Computed values

orthorhombic ordered ZnSe0.5Te0.5 (Pmm2) | PET-OMAD-S (machine-learned potential) | mean lattice thermal conductivity at 300 K 9.078 W/(m K) | mean lattice thermal conductivity at 300 K with a single isotope of each element 9.374 W/(m K)
tetragonal strontium copper telluride (SrCu2Te2) (I4/mmm), +2.4% uniaxial strain along [100], other dimensions held | r²SCAN (remark: without LO-TO splitting) | top optical phonon 139 cm-1
hexagonal tantalum tin selenide (TaSnSe2) (P-6m2), -2.25% uniaxial strain along [1-100], other dimensions held | GGA-PBEsol | lowest optical phonon at the zone centre (negative if imaginary) 28.15 cm⁻¹
monoclinic As4Se4I3Br (Cm) | HSE06+D3(BJ) | hole mass (harmonic mean over directions) 0.801 m_e | shear modulus (Hill average) 10.66 GPa | Young's modulus (Hill average) 27.84 GPa | highest zone-centre vibration of the computed cell 265.1 cm⁻¹ | energy of mixing from AsSeBr and AsSeI in the P21/m structure 1.725 meV/atom | Poisson's ratio (Hill average) 0.306
cubic Co-Al compound Co3Al (Fm-3m) | r²SCAN | density of states within about 0.2 eV of the Fermi level 0.735 states/eV per atom | mean Fermi velocity 3.612 10⁵ m/s | spin polarisation near the Fermi level -58.88 % | largest spin moment on one atom 2.082 μB
Ga4P2AsSb (I-42m) | PET-OMAD-S (machine-learned potential) (remark: without LO-TO splitting) | top optical phonon 331 cm-1
YInO2S (P4mm) | HSE | calculated band gap 3.3 eV
Ni3In (I4/mmm) | r²SCAN | density of states within about 0.2 eV of the Fermi level 1.384 states/eV per atom | mean Fermi velocity 1.859 10⁵ m/s | Drude plasma energy (mean over directions) 4.300 eV | Drude plasma energy (in the basal plane) 3.868 eV | Drude plasma energy (along c) 5.053 eV | resistivity times mean free path, ρλ (mean over directions) 9.564 10⁻¹⁶ Ω m²
Rb4SSe (P4/mmm), +1% biaxial strain in the (001) plane, other dimensions held | HSE03+SOC | calculated smallest direct gap 2.468 eV | energy relative to the unstrained cell 0.952 meV/atom | mean in-plane stress, positive in tension 0.360 GPa
orthorhombic W-Pt compound WPt (Pmma) | PET-OMAD-S (machine-learned potential) | energy of formation -0.3 eV/atom
tetragonal rubidium potassium selenide (RbKSe) (P4/nmm) | GGA-PBEsol | elastic constant C13 12.37 GPa | elastic constant C33 32.14 GPa | elastic constant C44 6.69 GPa | Poisson's ratio (Hill average) 0.296 | longitudinal speed of sound in a polycrystal 2.873 km/s | transverse speed of sound in a polycrystal 1.545 km/s
tetragonal Ba-Zn-Al compound BaZnAl3 (I-4m2) | HSE | elastic constant C33 95.30 GPa | elastic constant C44 49.60 GPa | Poisson's ratio (Hill average) 0.195 | longitudinal speed of sound in a polycrystal 5.103 km/s | transverse speed of sound in a polycrystal 3.140 km/s | elastic Debye temperature 361.9 K
tetragonal AgMg2BO4 (I-42m) | r²SCAN (remark: without LO-TO splitting) | top optical phonon 856 cm-1
rhombohedral ordered Sc0.5Al0.5N (R-3m), -2.4% uniaxial strain along [11-20] | r2SCANh | calculated smallest direct gap 3.704 eV
hexagonal sodium lutetium oxide (NaLuO2) (P6_3/mmc) | B1WC | calculated smallest direct gap 5.035 eV
Cs5AgI4 (I4/mmm) | GGA-PBEsol | volume 55 Å³/atom
cubic Zr-Rh compound ZrRh2 (Fd-3m) | MACE-MPA-0 (machine-learned potential) | lowest optical phonon at the zone centre (negative if imaginary) -57.70 cm⁻¹
Pt6In2N (Fm-3m) | GGA-PBEsol (remark: without LO-TO splitting) | top optical phonon 396 cm-1
monoclinic calcium antimonide (CaSb2) (P2_1/m) | GGA-PBEsol | density of states within about 0.4 eV of the Fermi level 0.342 states/eV per atom | highest zone-centre vibration of the computed cell 195.0 cm⁻¹
hexagonal Y-Zn-Ga compound YZnGa (P6_3mc) | MS2 | density of states within about 0.2 eV of the Fermi level 0.188 states/eV per atom
AlB3As4 (R3m) | r²SCAN | lattice constant a 3.525 Å | lattice constant c 35.33 Å | density 4.707 g/cm³ | mean distance to the nearest neighbour 2.111 Å | shortest distance from As to its first shell of neighbours 2.072 Å | longest distance from As to its first shell of neighbours 2.307 Å
tetragonal Mn-Co-Ga compound MnCoGa (I4mm) | rev-vdW-DF2 | density of states within about 0.2 eV of the Fermi level 1.020 states/eV per atom | mean Fermi velocity 2.237 10⁵ m/s | spin polarisation near the Fermi level -48.36 % | largest spin moment on one atom 2.888 μB
tetragonal nickel tin antimonide (Ni5SnSb) (P4/mmm) | r2SCAN+SOC | density of states within about 0.2 eV of the Fermi level 0.522 states/eV per atom
monoclinic yttrium scandium carbide (YScC) (P2/m), +2.4% uniaxial strain along [010] | HISS+SOC | density of states within about 0.2 eV of the Fermi level 0.294 states/eV per atom | energy relative to the unstrained cell 6.335 meV/atom | uniaxial stress, positive in tension 4.205 GPa